Computed values

Crystal & Theory & Result \\
\hline
Hf(CH$_3$O)$_3$(HCHO) + HBr abstraction channel of the gas-phase Br + Hf(CH$_3$O)$_4$ reaction & ωB97X-D3(BJ) & Hirshfeld charge on the Hf in the first product 0.89 e; Br-H distance (new bond in the second product) 1.42 Å; Br-H Mayer bond order (new bond in the second product) 0.99; Hirshfeld charge on the Br in the second product -0.10 e \\
Hf(CH$_3$O)$_3$(HCHO) + HCl abstraction channel of the gas-phase Cl + Hf(CH$_3$O)$_4$ reaction & ωB97X-D3(BJ) & Hirshfeld charge on the Hf in the first product 0.89 e; Cl-H distance (new bond in the second product) 1.28 Å; Cl-H Mayer bond order (new bond in the second product) 0.99; Hirshfeld charge on the Cl in the second product -0.13 e \\